Compound  Space group  Method  per-atom electron population of the occupied Ta(5d) states  DOS-weighted average of E − EF over occupied Ta 5d states [eV]  per-atom electron population of the occupied V(3d) states  DOS-weighted average of E − EF over occupied V 3d states [eV]  per-atom electron population of the occupied Mo(4d) states  DOS-weighted average of E − EF over occupied Mo 4d states [eV]
Ta2V3Mo6  C2/m  r²SCAN  4.1  -2.06  3.8  -1.53  5.3  -2.45